With TASK, we obtain for an O vacancy near the interface of amorphous HfO2 on amorphous SiO2 (5.5 Å into the amorphous HfO2 from interface 1, at a site bonded to 3 Hf) (remark: one site in one model; a lower structure may be missing; the same calculation in HSE06 missed its lab check) an ε(+2/+1) − E_VBM, a-HfO2 of 3.23 eV.